Computed values

Q: What does r2SCAN on HSE06 geometries give for a H–Ga defect pair ($\mathrm{H_{i}}$–$\mathrm{Ga_{Si}}$) in 4H-silicon carbide (4H polytype, charge -1, spin 1/2, on the quasi-cubic site of Si, about Cs symmetry, nucleus: Si with 4 C at 1.87 to 1.91 Å and 1 H at 1.95 Å, 1.95 Å from the atom with the most spin, mean of 2 alike) (remark: this charge is never the stable one)?
A: The net spin on the atom (in its Voronoi cell) is 0.012 electrons.

Task: estimate the DFT-PBEsol result for Cu substituting for Al at the coincidence interface of RuAl(110) with O-terminated α-quartz SiO2(0001) (one solute atom per 1.26 nm², matched at 10:6 surface cells, rotated by 0°, SiO2 strained by 1.1% and -1%) (remark: not checked against measurements; an idealized interface, with no sites tried inside the SiO2; the partner has distorted; the interface was relaxed in a higher electronic state).
Answer: segregation energy from a substitutional site in bulk RuAl (negative if bound) (most stable site) -0.55 eV

Q: What does transition-state theory with Eckart tunneling on ωB97M-V//ωB97X-D3(BJ) give for the gas-phase protolysis of the aluminum complex Al(CH$_3$CH(CH$_3$)O)(CH$_3$)$_2$ by CH$_3$CH$_2$OH to give Al(CH$_3$CH$_2$O)(CH$_3$)$_2$ + CH$_3$CH(CH$_3$)OH (remark: this method missed its lab check on rates; overstated, as the saddle lies below the reactants)?
A: The log10 of the reaction probability per collision (100 °C, high-pressure limit) is -0.3, the log10 of the reaction probability per collision (200 °C, high-pressure limit) is -0.4, the log10 of the reaction probability per collision (300 °C, high-pressure limit) is -1.1 and the log10 of the reaction probability per collision (400 °C, high-pressure limit) is -1.8.

Task: estimate the RPBE//rev-vdW-DF2 result for the reaction Ir(C2H4)2(acac)* → Ir(C2H4)2* + acac* on Ir(111) precovered with 6.2 CH3 per nm² (1.61 nm² cell, acac: acetylacetonate) (remark: the reactant is unbound in this method, so this means little).
Answer: activation barrier from the adsorbed reactant 4.66 eV

Task: estimate the PBEsol ΔSCF on r2SCAN+rVV10 geometries result for a surface O atom (bonded to 4 Zn; level with the adsorbate-free surface's top heavy atom) beside reacted ClF3 (split into ClF2 (on O and Zn) and F (on Zn)) on bare wurtzite ZnO(10-10) (coverage 0.75 per nm²) (remark: its lab check passed, but had no case like this; other products may be lower).
Answer: core-level O 1s binding energy (from the vacuum level of the adsorbate-free surface, calibrated to one measured line) 535.19 eV and core-level O 1s binding-energy shift (relative to the substrate's own line) -0.43 eV

Q: What does r2SCAN+rVV10 give for the band of the O-H stretch of weakly hydrogen-bonded OH bonded to Ga and W (one mode per cell) at the reacting site after the step O-WF5* + H2O → O-WF4(OH)* + HF (earlier: WF6 binds at O-H and loses F as HF) on amorphous InGaZnO4 with 6.9 OH per nm² (1.2 nm² cell) (remark: such values missed their lab check in r2SCAN+rVV10; one small patch, and a learned potential made the glass; the product may have lower forms; rough for a hydrogen-bonded group)?
A: The anharmonic wavenumber (Morse estimate) is 3462 cm-1.

Q: What does binary-encounter-Bethe (BEB) theory on G0W0 levels//ωB97X-D3(BJ) give for gaseous ZrPh(OMe)3 (name: trimethoxo(phenyl)zirconium) (remark: not checked against measurements)?
A: The electron-impact ionization rate coefficient (Maxwellian electrons, kT = 2 eV) is 1.2e-15 m³/s, the electron-impact ionization rate coefficient (Maxwellian electrons, kT = 3 eV) is 8.7e-15 m³/s, the electron-impact ionization rate coefficient (Maxwellian electrons, kT = 5 eV) is 5.1e-14 m³/s and the electron-impact ionization rate coefficient (Maxwellian electrons, kT = 10 eV) is 2.5e-13 m³/s.

Q: What does HSE06 on r2SCAN geometries give for an O atom (bonded to 1 In and 2 Ga; 1.92 Å from the defect) at interstitial H (charge +1; as a hydroxyl; nearest metals Ga at 2.2 Å, In at 2.6 Å, In at 2.6 Å, In at 2.7 Å and In at 2.7 Å) in amorphous In-Ga-O with In:Ga = 3:1 (remark: such values missed their lab check; a learned potential made the glass)?
A: The quadrupole coupling C_Q of ¹⁷O is 4.92 MHz.